First-principles data

bare Ru(0001) slab, surface Ru atom (bonded to H and 9 Ru, and to C of the adsorbate; 0.1 Å above the adsorbate-free surface's top heavy atom; one of 3 alike) beside reacted Mo(C6H6)2 (split into C12H10Mo (on Ru) and 2 × H (on Ru)), coverage 0.99 per nm² | RPBE ΔSCF on r2SCAN+rVV10 geometries (remark: its lab check passed, but had no case like this; other products may be lower) | Ru 3d5/2 binding energy (referenced to the Fermi level, calibrated to one measured line): 279.83 eV | Ru 3d5/2 CLS relative to the substrate component: -0.16 eV